Simulation summary

We ran r2SCAN meta-GGA on a randomly substituted solid solution of Bi2O2Te0.75Se0.25 (I4/mmm) and found that its heat of formation is -0.97 eV per atom.